First-principles data

| Crystal | Space group | System | Functional | Result |
|---|---|---|---|---|
| AlInGa4P4As2 | Cm, No. 8 | (100) biaxial strain, ε = -2% | DFT-PBEsol | maximum first-shell Al–neighbour separation r_max 2.433 Å; perpendicular strain ε⊥ along the (100) normal 1.049 % |
| Al3B5C | Amm2, No. 38 | (001) biaxial strain, ε = +3% | DFT-PBE | maximum first-shell Al–neighbour separation r_max 2.538 Å; perpendicular strain ε⊥ along the (001) normal -0.823 % |
| Ru5CuAl6 | Cmmm, No. 65 | - | DFT-PBEsol | maximum first-shell Al–neighbour separation r_max 3.116 Å |
| LaAlO3 | Imma | at 4.5 GPa | DFT-PBEsol | maximum first-shell Al–neighbour separation r_max 1.884 Å; volumetric change -2.161 % |
| YInGa2Al2P6 | Cm, No. 8 | (010) biaxial strain, ε = -2.4% | DFT-PBEsol | maximum first-shell Al–neighbour separation r_max 2.429 Å; perpendicular strain ε⊥ along the (010) normal 2.045 % |
| Ga2Al2N3As | Pm, No. 6 | +2% [100] uniaxial strain | DFT-PBEsol | maximum first-shell Al–neighbour separation r_max 2.001 Å; mean transverse strain ε_trans -0.433 % |
| YScAl2N4 | Cmmm, No. 65 | pressurized to 8 GPa | DFT-PBE | maximum first-shell Al–neighbour separation r_max 2.209 Å; volumetric change -3.771 % |
| Sc5AlN6 | C2/m, No. 12 | (001) biaxial strain, ε = +3% | DFT-PBE | maximum first-shell Al–neighbour separation r_max 2.242 Å; perpendicular strain ε⊥ along the (001) normal -1.183 % |
| ordered Ga0.75Al0.25P | Amm2, No. 38 | - | DFT-PBE | maximum first-shell Al–neighbour separation r_max 2.381 Å |
| Zn2Al5 | C2/m, No. 12 | (001) biaxial strain, ε = -1.5% | DFT-r2SCAN | maximum first-shell Al–neighbour separation r_max 2.839 Å; perpendicular strain ε⊥ along the (001) normal 1.641 % |
| ordered AlP0.5As0.5 | Cm, No. 8 | -0.5% [100] uniaxial strain | DFT-PBEsol | maximum first-shell Al–neighbour separation r_max 2.455 Å; mean transverse strain ε_trans 0.114 % |
| Ir3AgCu4Al8 | Cm, No. 8 | (100) biaxial strain, ε = -1% | DFT-PBE | maximum first-shell Al–neighbour separation r_max 3.191 Å; perpendicular strain ε⊥ along the (100) normal 0.904 % |